DFT results

F-terminated Si(111) with one F per top-layer Si atom, etch step (*Si)3Si• + CH3Cl(g) → (*Si)3SiCl + CH3(g) (the dangling bond taking Cl from CH3Cl), surface unit cell of 1.15 nm² by transition-state theory on HSE06-D3(BJ)//r²SCAN+rVV10 (remark: this method missed its lab check on barriers; semilocal DFT tends to lower or remove radicals' barriers) => log10 of the pseudo-first-order rate constant in s⁻¹ per free site, from the gas at 1 Torr and 25 °C 1.9, log10 of the pseudo-first-order rate constant in s⁻¹ per free site, from the gas at 1 Torr and 250 °C 2.5, log10 of the pseudo-first-order rate constant in s⁻¹ per free site, from the gas at 1 Torr and 600 °C 3.0, base-10 logarithm of the forward rate constant in s⁻¹ at 25 °C, with the adsorbed state as the initial state 6.6, base-10 logarithm of the forward rate constant in s⁻¹ at 250 °C, with the adsorbed state as the initial state 9.1, base-10 logarithm of the forward rate constant in s⁻¹ at 600 °C, with the adsorbed state as the initial state 10.6
a-SiO2 (1.4 free OH nm⁻²), etch step (*O)3SiF + HF(g) → (*O)2SiF2 + *OH (HF breaking the Si-O back bond, with a neighbouring group of the surface as the proton's relay), cleavage of the 1.62 Å bond of the Si initially coordinated by F at 1.58 Å and O at 1.62, 1.64 and 1.66 Å, cell area 1.45 nm² by transition-state theory on RPBE//r²SCAN+rVV10 (remark: r2SCAN+rVV10 missed its lab check on barriers; one patch of a glass that a learned potential made; one site of one small amorphous model; the surface is metastable, as it has a lower form) => common logarithm of the rate in s⁻¹ per empty site for crossing the barrier from the gas at 1 Torr and 25 °C -25.1, common logarithm of the rate in s⁻¹ per empty site for crossing the barrier from the gas at 1 Torr and 250 °C -13.3, common logarithm of the rate in s⁻¹ per empty site for crossing the barrier from the gas at 1 Torr and 600 °C -6.9